Computed values

## α-cristobalite SiO2(101) surface with a single-silanol density of 4.9 nm⁻², reaction O-Zr(MeCp)2(OMe)* + O3 → O-Zr(MeCp)(OMe)(MeCpO3)* (oxidant's insertion; following O-H* + Zr(MeCp)2Me(OMe) → O-Zr(MeCp)2(OMe)* + CH4; the grafted Zr is bonded to one O of the surface), periodic surface cell, 1.63 nm²
transition-state theory on rev-vdW-DF2//r²SCAN+rVV10 results
remark: not checked against measurements; one determinant describes ozone poorly; this method's largest rise lies between other states
base-10 logarithm of the per-site rate (s⁻¹, per free site) of barrier crossing from the gas at 1 Torr and 400 °C: 4.7

## Ge(110) with a monolayer of H (one on each outermost Ge atom), etch step (*Ge)(*GeH)GeF2 + H2O(g) → (*Ge)GeF2(OH) + *GeH2 (H2O breaking the Ge-Ge chain bond; once the site has reacted with 1 HF), supercell cross-section 1.36 nm²
transition-state theory on RPBE//r²SCAN+rVV10 results
remark: r2SCAN+rVV10 missed its lab check on barriers
log10 reaction rate (s⁻¹ per free site, from gas, 1 Torr, 25 °C): -26.6
log10 reaction rate (s⁻¹ per free site, from gas, 1 Torr, 250 °C): -14.4
log10 reaction rate (s⁻¹ per free site, from gas, 1 Torr, 600 °C): -7.8

## F/NH-terminated β-Si3N4(0001) (6.0 F/nm², 6.0 NH/nm²), etch step (*N)2(*NH)SiF + CF4(g) → (*N)2SiF2 + *NH(CF3) (CF4 breaking the Si-N back bond (to *NH)), supercell cross-section 1.50 nm²
transition-state theory on HSE06-D3(BJ)//r²SCAN+rVV10 results
remark: r2SCAN+rVV10 missed its lab check on barriers; a structure isn't fully relaxed
log10 reaction rate (s⁻¹ per free site, from gas, 1 Torr, 25 °C): -80.1
log10 reaction rate (s⁻¹ per free site, from gas, 1 Torr, 250 °C): -45.0
log10 reaction rate (s⁻¹ per free site, from gas, 1 Torr, 600 °C): -26.2
log₁₀[k(25 °C)/s⁻¹] for reaction from the adsorbed complex: -72.2
log₁₀[k(250 °C)/s⁻¹] for reaction from the adsorbed complex: -36.4

## F-covered amorphous Al2O3 (7.2 F atoms/nm²), ligand transfer F* + Zn(C2H5)2 → C2H5* + ZnF(C2H5), which hands C2H5 to a top Al atom (originally bonded to 2 O and 2 F), 1.11 nm^2 surface supercell
transition-state theory on HSE06-D3(BJ)//r²SCAN+rVV10 results
remark: r2SCAN+rVV10 missed its lab check on barriers; one patch of a glass that a learned potential made; the products lie above the transition state; the surface is metastable, as it has a lower form; this method's largest rise lies between other states
log10 of the rate per empty site in s⁻¹ for gas-phase reactant at 1 Torr crossing the barrier at 150 °C: 3.0
log10 of the rate per empty site in s⁻¹ for gas-phase reactant at 1 Torr crossing the barrier at 250 °C: 2.4
log10 of the rate per empty site in s⁻¹ for gas-phase reactant at 1 Torr crossing the barrier at 350 °C: 2.0
log10 of the rate coefficient in s⁻¹ for crossing the activation barrier from the adsorbed state, 150 °C: 6.4
log10 of the rate coefficient in s⁻¹ for crossing the activation barrier from the adsorbed state, 250 °C: 7.5
log10 of the rate coefficient in s⁻¹ for crossing the activation barrier from the adsorbed state, 350 °C: 8.3